Simulation summary

| Crystal | Case | Method | Remark | Result |
|---|---|---|---|---|
| w-GaN:Sc with Sc at 16.7% of cation sites | (0001) growth plane, -2% biaxial strain, disorder represented by a single quasi-random Ga40Sc8N48 supercell | r²SCAN+rVV10 | - | cell volume normalized per cation site 22.94 Å³; c/a 1.663; average internal parameter u 0.3737; σ_in-plane, mean (+ tensile, − compressive) -8.0 GPa |
| non-polar orthorhombic (Pbcn) HfO2 with C on 3.12% of the cation sites | stress-free, one quasi-random Hf31CO64 cell | r²SCAN+rVV10 | - | cell volume normalized per cation site 36.31 Å³ |
| Al0.75Sc0.25N:Y (8.33 cat%), layered hexagonal structure with the layers fixed flat | in-plane cell vectors of the wurtzite phase's (0001) plane scaled by +1% biaxial strain, one special quasi-random Al32Sc12Y4N48 cell | r²SCAN+rVV10 | - | cell volume normalized per cation site 21.51 Å³; c/a 1.362; σ_in-plane, mean (+ tensile, − compressive) -18.5 GPa |
| Mg-doped polar orthorhombic Hf0.5Zr0.5O2 (Pca2₁) with Mg on 3.12% of cation sites and charge-compensating vacancies on 1.56% of O sites | (001) growth plane, 0% biaxial strain, disorder represented by a single quasi-random Zr16Hf15MgO63 supercell | r²SCAN+rVV10 | - | cell volume normalized per cation site 33.50 Å³; d_polar, anion average, referenced to fluorite sites 0.273 Å; σ_in-plane, mean (+ tensile, − compressive) 0.0 GPa |
| Gd/F co-substituted polar orthorhombic Hf0.5Zr0.5O2, Gd at 6.25% of the cation sublattice and F at 3.12% of the anion sublattice | all stresses relaxed to zero, one SQS model Hf15Zr15Gd2O62F2, homogeneous (not domain-wall) switching with polar and spacer layers swapped | r²SCAN+rVV10 | 4f levels left out | transition-state cell volume normalised by the number of cation sites 34.13 Å³; calculated band-gap energy (at the transition state) 4.73 eV |
| layered h-AlN (constrained to planar sheets) | epitaxially strained to the (0001) plane of the wurtzite phase at +3% biaxial strain | r²SCAN+rVV10 | - | cell volume normalized per cation site 18.80 Å³; c/a 1.329; σ_in-plane, mean (+ tensile, − compressive) -15.0 GPa |
| charge-compensated La/Gd co-doped polar orthorhombic ZrO2 (Pca2_1) with La on 6.25% and Gd on 6.25% of cation sites and vacancies on 3.12% of O sites | 0 GPa, Zr28La2Gd2O62 quasirandom supercell, single configuration | r²SCAN+rVV10 | the polar phase is strongly distorted | cell volume normalized per cation site 34.96 Å³; d_polar, anion average, referenced to fluorite sites 0.205 Å |
| w-ZnO:Cd with Cd at 41.7% of cation sites | stress-free, single Zn28Cd20O48 special quasirandom structure, collective polarization reversal through the hexagonal-BN-like intermediate | r²SCAN+rVV10 | - | transition-state cell volume normalised by the number of cation sites 25.59 Å³; c/a at the transition state 1.285; calculated band-gap energy (at the transition state) 0.66 eV |
| polar orthorhombic (Pca21) ZrO2 with Sn on 18.8% of the cation sites | stress-free, one quasi-random Zr26Sn6O64 cell, uniform polarization reversal with oxygen crossing the cation planes, through Pbcm | r²SCAN+rVV10 | - | transition-state cell volume normalised by the number of cation sites 32.97 Å³; calculated band-gap energy (at the transition state) 3.91 eV |
| antipolar orthorhombic (Pbca) ZrO2 with Ce on 3.12% of the cation sites | stress-free, one quasi-random Zr31CeO64 cell | r²SCAN+rVV10 | - | cell volume normalized per cation site 33.88 Å³ |
| Sr-doped polar orthorhombic HfO2 (Pca2₁) with Sr on 3.12% of cation sites and charge-compensating vacancies on 1.56% of O sites | (111) film, -1% biaxial strain, Hf31SrO63 SQS cell, homogeneous polarization switching via the tetragonal phase | r²SCAN+rVV10 | the tetragonal structure is distorted | transition-state cell volume normalised by the number of cation sites 33.27 Å³; calculated band-gap energy (at the transition state) 4.55 eV |
| w-GaN:Sc with Sc at 37.5% of cation sites | zero pressure, single Ga30Sc18N48 SQS realization, lowest switching path found with all atoms free to move independently, 48 f.u. | r²SCAN+rVV10 | - | transition-state cell volume normalised by the number of cation sites 25.04 Å³; c/a at the transition state 1.554; calculated band-gap energy (at the transition state) 2.56 eV |
| GaN constrained to the flat-layered hexagonal structure with Sc (41.7% of total cations) progressively filling consecutive cation layers stacked along [0001] | Ga28Sc20N48 supercell, zero stress | r²SCAN+rVV10 | - | cell volume normalized per cation site 23.78 Å³; c/a 1.251 |
| polar orthorhombic (Pca21) HfO2 with La on 6.25% of the cation sites and W on 3.12% of the cation sites | zero stress, single Hf29La2WO64 SQS, homogeneous polarization switching via the tetragonal phase | r²SCAN+rVV10 | - | transition-state cell volume normalised by the number of cation sites 33.92 Å³; calculated band-gap energy (at the transition state) 3.12 eV |
| Mg-doped polar orthorhombic HfO2 (Pca2₁) with Mg on 3.12% of cation sites and charge-compensating vacancies on 1.56% of O sites | (111) film, -3% biaxial strain, Hf31MgO63 SQS cell, homogeneous polarization switching via the tetragonal phase | r²SCAN+rVV10 | - | transition-state cell volume normalised by the number of cation sites 32.71 Å³; calculated band-gap energy (at the transition state) 4.38 eV |
| polar orthorhombic (Pca21) ZrO2 with Y on 3.12% of the cation sites and Ta on 3.12% of the cation sites | all stresses relaxed to zero, one SQS model Zr30YTaO64, homogeneous (not domain-wall) switching with polar and spacer layers swapped | r²SCAN+rVV10 | the band's highest image may be no saddle; another path to the same state is lower | transition-state cell volume normalised by the number of cation sites 36.91 Å³; calculated band-gap energy (at the transition state) 4.73 eV |